Computed values

trigonal PtFeSe [P-3m1]
functional: SOGGA
net spin moment: 0.85 μ_B/atom

HfMn2Zn3 [P4/mmm]
functional: AM05
net spin moment: 0.00 μ_B/atom

NiFe6Ge6 [Immm]
functional: r²SCAN
net spin moment: 1.03 μ_B/atom

tetragonal MoGdO4 [I41/amd]
functional: HSE06
net spin moment: 1.00 μ_B/atom

tetragonal Pt2CoPd [P4/mmm]
functional: r²SCAN
net spin moment: 0.86 μ_B/atom

tetragonal UYO4 [P4/mmm], +2.4% isotropic strain within the (001) plane
functional: PBEsol
net spin moment: 0.17 μ_B/atom

PbRuO3 [Pnma]
functional: HSE06
net spin moment: 0.40 μ_B/atom

orthorhombic Mn2KF7 [Cmmm]
functional: HSE06
net spin moment: 0.80 μ_B/atom